DFT results

According to r²SCAN+rVV10, zinc blende GaN with Zn on 8.33% of the cation sites and Ti on 8.33% of the cation sites (stress-free, one quasi-random Ga40Zn4Ti4N48 cell) has an effective coordination number of N of 4.0 and an average bond length of N of 1.948 Å.
According to r²SCAN+rVV10, (Zn, V) co-doped layered hexagonal AlN with 4.17% Zn and 2.08% V on the cation sites, layers held flat (zero stress, one Al₄₅Zn₂VN₄₈ special quasirandom structure (SQS)) has an effective coordination number of N of 4.6 and an average bond length of N of 1.945 Å.
At the r²SCAN+rVV10 level, (Mg, Nb) co-doped layered hexagonal GaN with 25% Mg and 12.5% Nb on the cation sites, layers held flat (zero stress, one Ga₃₀Mg₁₂Nb₆N₄₈ special quasirandom structure (SQS)) shows an effective coordination number of N of 4.1 and an average bond length of N of 2.013 Å.
According to r²SCAN+rVV10, (Mg, Ta) co-doped layered hexagonal AlN with 16.7% Mg and 8.33% Ta on the cation sites, layers held flat (Al₃₆Mg₈Ta₄N₄₈ SQS supercell, one configuration, coherent with wurtzite (0001) at +3% biaxial strain) has an effective coordination number of N of 4.2 and an average bond length of N of 1.933 Å.
According to r²SCAN+rVV10, rock salt Al0.67Sc0.33N with In on 12.5% of the cation sites (stress-free, one quasi-random Al26Sc16In6N48 cell) has an effective coordination number of N of 5.7 and an average bond length of N of 2.128 Å.
According to r²SCAN+rVV10, layered hexagonal (held flat) Al0.67Sc0.33N with Hf on 18.8% of the cation sites and compensating vacancies on 6.25% of the cation sites (stress-free, one quasi-random Al20Sc16Hf9N48 cell) has an effective coordination number of N of 4.2 and an average bond length of N of 2.048 Å.
According to r²SCAN+rVV10, wurtzite Al₀.₆₇Sc₀.₃₃N with 16.7% Ga on the cation sublattice ((0001) film, in-plane biaxial strain -2%, a single quasi-random Al₂₄Sc₁₆Ga₈N₄₈ configuration) has an effective coordination number of N of 3.8 and an average bond length of N of 1.941 Å.
At the r²SCAN+rVV10 level, rock-salt GaN co-doped with 16.7 at.% Mg and 16.7 at.% Ti (cation basis) (zero stress, one Ga₃₂Mg₈Ti₈N₄₈ special quasirandom structure (SQS)) shows an effective coordination number of N of 5.9 and an average bond length of N of 2.111 Å.
At the r²SCAN+rVV10 level, NaCl-type Al₀.₇₅Sc₀.₂₅N with Ga substituting 8.33% of the cations (zero stress, one Al₃₂Sc₁₂Ga₄N₄₈ special quasirandom structure (SQS)) shows an effective coordination number of N of 5.8 and an average bond length of N of 2.082 Å.
At the r²SCAN+rVV10 level, Mg-doped Al₀.₆₇Sc₀.₃₃N in the planar-constrained layered hexagonal phase (12.5% cation substitution, compensating vacancies at 4.17% of N sites) (zero stress, one Al₂₆Sc₁₆Mg₆N₄₆ special quasirandom structure (SQS)) shows an effective coordination number of N of 4.5 and an average bond length of N of 2.019 Å.
At the r²SCAN+rVV10 level, zb-Ga₀.₇₅Sc₀.₂₅N:Y with Y on 12.5% of cation sites (zero stress, one Ga₃₀Sc₁₂Y₆N₄₈ special quasirandom structure (SQS)) shows an effective coordination number of N of 3.8 and an average bond length of N of 2.012 Å.
According to r²SCAN+rVV10, Ge-doped wurtzite Al₀.₆₇Sc₀.₃₃N with Ge on 12.5% of cation sites and charge-compensating vacancies on 4.17% of cation sites (zero stress, one Al₂₄Sc₁₆Ge₆N₄₈ special quasirandom structure (SQS)) has an effective coordination number of N of 3.6 and an average bond length of N of 1.938 Å.
At the r²SCAN+rVV10 level, sphalerite-structure GaN:(Mg,Hf) with 4.17 at.% Mg and 4.17 at.% Hf relative to all cations (zero stress, one Ga₄₄Mg₂Hf₂N₄₈ special quasirandom structure (SQS)) shows an effective coordination number of N of 4.0 and an average bond length of N of 1.954 Å.
At the r²SCAN+rVV10 level, wurtzite Al0.67Sc0.33N with La on 8.33% of the cation sites ((0001) film at -2% biaxial strain, one quasi-random Al28Sc16La4N48 cell) shows an effective coordination number of N of 3.6 and an average bond length of N of 1.955 Å.
According to r²SCAN+rVV10, polar o-ZrO₂ co-doped with cation-site Ta (3.12%) and anion-site N (1.56%) (zero stress, one Zr₃₁TaO₆₃N special quasirandom structure (SQS)) has an effective coordination number of N of 3.6 and an average bond length of N of 2.107 Å.
At the r²SCAN+rVV10 level, layered hexagonal (held flat) Al0.75Sc0.25N with In on 4.17% of the cation sites (stress-free, one quasi-random Al34Sc12In2N48 cell) shows an effective coordination number of N of 4.5 and an average bond length of N of 2.004 Å.
According to r²SCAN+rVV10, NaCl-type Al₀.₈₃Sc₀.₁₇N with In substituting 16.7% of the cations (zero stress, one Al₃₂Sc₈In₈N₄₈ special quasirandom structure (SQS)) has an effective coordination number of N of 5.6 and an average bond length of N of 2.100 Å.
According to r²SCAN+rVV10, (Zn, Nb) co-doped layered hexagonal GaN with 8.33% Zn and 4.17% Nb on the cation sites, layers held flat (zero stress, one Ga₄₂Zn₄Nb₂N₄₈ special quasirandom structure (SQS)) has an effective coordination number of N of 3.5 and an average bond length of N of 1.944 Å.
At the r²SCAN+rVV10 level, zb-Al₀.₈₃Sc₀.₁₇N:In with In on 12.5% of cation sites (zero stress, one Al₃₄Sc₈In₆N₄₈ special quasirandom structure (SQS)) shows an effective coordination number of N of 3.8 and an average bond length of N of 1.942 Å.
According to r²SCAN+rVV10, wurtzite-type AlN with zinc substituted on 6.25% and tungsten on 2.08% of the cation sites (zero stress, one Al₄₄Zn₃WN₄₈ special quasirandom structure (SQS)) has an effective coordination number of N of 3.9 and an average bond length of N of 1.894 Å.
According to r²SCAN+rVV10, tetragonal P42/nmc HfO₂ co-doped with V on 6.25% of cation sites and N on 3.12% of anion sites (zero stress, one Hf₃₀V₂O₆₂N₂ special quasirandom structure (SQS)) has an effective coordination number of N of 1.1 and an average bond length of N of 1.711 Å.
At the r²SCAN+rVV10 level, wurtzite-type AlN with calcium substituted on 25% and titanium on 25% of the cation sites (zero stress, one Al₂₄Ca₁₂Ti₁₂N₄₈ special quasirandom structure (SQS)) shows an effective coordination number of N of 3.2 and an average bond length of N of 1.927 Å.
According to r²SCAN+rVV10, wurtzite Al0.75Sc0.25N with La on 8.33% of the cation sites ((0001) film at +3% biaxial strain, one quasi-random Al32Sc12La4N48 cell) has an effective coordination number of N of 3.6 and an average bond length of N of 1.977 Å.
According to r²SCAN+rVV10, rock salt GaN with Ca on 4.17% of the cation sites and Hf on 4.17% of the cation sites (stress-free, one quasi-random Ga44Ca2Hf2N48 cell) has an effective coordination number of N of 5.8 and an average bond length of N of 2.120 Å.